Computed values

Within HSE06+D3, Ga4Al4Se7S (space group P3m1) is found to have a calculated VBM–CBM gap of 1.95 eV.
Within GLLB-SC, Ba2Cl3Br (space group P-3m1) is found to have a calculated VBM–CBM gap of 7.31 eV.
LaRuC2 (space group Cmcm) (+4.5% shear strain between [001] and [100]) was studied in DFT-PBEsol, where its calculated VBM–CBM gap equals 0.00 eV.
Cd2MnPN4 (space group Amm2) (using the Zn2MnPN4 cell parameters) was studied in DFT-HSE06, where its calculated VBM–CBM gap equals 1.44 eV.
Within HSE06+D3, C5H4N2O3Se2 (space group P-1) (under 2 GPa pressure) is found to have a calculated VBM–CBM gap of 2.90 eV.
Within DFT-HSE06, InBAs2 (space group R3m) is found to have a calculated VBM–CBM gap of 0.00 eV.
TiRhCoGa (space group I-4m2) was studied in HISS, where its calculated VBM–CBM gap equals 0.00 eV.
TiNb4 (space group C2/m) (+1.6% uniaxial strain along [100], other dimensions held) was studied in DFT-HSE06, where its calculated VBM–CBM gap equals 0.00 eV.
Within DFT-PBEsol, SrCrO2 (space group P4/mmm) (+1% biaxial strain in the (100) plane) is found to have a calculated VBM–CBM gap of 0.00 eV.
Within SCAN0, Rb3SbO4 (space group Imm2) (on the lattice of Cs3SbO4) is found to have a calculated VBM–CBM gap of 4.89 eV.
Within vdW-DF-cx, In3Ga2P5 (space group R-3m) (using the In3Al2P5 cell parameters) is found to have a calculated VBM–CBM gap of 0.00 eV.
Pt2PdSe6 (space group P-31m) was studied in HSE06+D3(BJ), where its calculated VBM–CBM gap equals 0.00 eV.
Within r2SCAN+rVV10, Ge3Sn8C (space group P3m1) is found to have a calculated VBM–CBM gap of 0.00 eV.
Within WC, Cd5PbS5Te (space group P3m1) (remark: doubtful: the gap is so narrow that the bands may be crossed or inverted) is found to have a calculated VBM–CBM gap of 0.11 eV.
HfZrO4 (space group I41/amd) was studied in DFT-PBEsol, where its calculated VBM–CBM gap equals 3.48 eV.
Within DFT-PBEsol, CdSbP (space group R3m) is found to have a calculated VBM–CBM gap of 0.00 eV.
Within DFT-HSE06, pyrite-type GeN2 (biaxially strained by +0.5% in the (001) plane) is found to have a calculated VBM–CBM gap of 3.76 eV.
Within DD-r2SCANH, CaZrWO6 (space group P312) is found to have a calculated VBM–CBM gap of 5.71 eV.
Al2GaSe3 (space group C2/m) was studied in r2SCAN+D3(BJ), where its calculated VBM–CBM gap equals 1.99 eV.
C20H16Br4FeS8Se8 (space group P-1) (-0.5% uniaxial strain along [010]) was studied in HSE06+D3(BJ), where its calculated VBM–CBM gap equals 0.00 eV.
Within DFT-PBEsol, MoCoGaC (space group P-6m2) is found to have a calculated VBM–CBM gap of 0.00 eV.
Ag5Au2 (space group I4/mmm) (-2% biaxial strain in the (100) plane) was studied in HISS, where its calculated VBM–CBM gap equals 0.00 eV.
NbMoSe5 (space group P2_1/m) was studied in HSE12s, where its calculated VBM–CBM gap equals 0.00 eV.
Within DFT-HSE06, TiW5 (space group C2/m) is found to have a calculated VBM–CBM gap of 0.00 eV.
YAgSn (space group P6_3mc) (biaxially strained by +1.2% in the (0001) plane) was studied in DFT-PBEsol, where its calculated VBM–CBM gap equals 0.00 eV.
Within TASK, Sb2Se2Te (space group R-3m) is found to have a calculated VBM–CBM gap of 0.89 eV.
Within TM, PdPtGe (space group P6_3mc) is found to have a calculated VBM–CBM gap of 0.00 eV.
Within HSE06@PBE, Cd5MgS3Se3 (space group P3m1) is found to have a calculated VBM–CBM gap of 1.73 eV.
CV2 (space group Pbcn) (uniaxial strain ε = +1% along [100]) was studied in DFT-PBEsol, where its calculated VBM–CBM gap equals 0.00 eV. In the lab, unstrained VC0.5 (alloy, orthorhombic, Pbcn) shows a band gap of 0 eV (a metal, no gap).
CoPt4 (space group I4/mmm) (spin-polarized, FM) was studied in DFT-PBEsol, where its calculated VBM–CBM gap equals 0.00 eV.
Within MVS, MnPtS2 (space group R-3m) is found to have a calculated VBM–CBM gap of 0.00 eV.
Fe3AlB4 (space group Pmmm) was studied in DFT (LDA), where its calculated VBM–CBM gap equals 0.00 eV.